At the BEEF-vdW level, In2Ga2SSe5 in P-3m1 (remark: doubtful: the average over energy may be far from the value at the Fermi level itself, and can even change the other way) shows a mean density of states in a window of roughly ±0.2 eV centred on E_F of 0.311 states/eV per atom.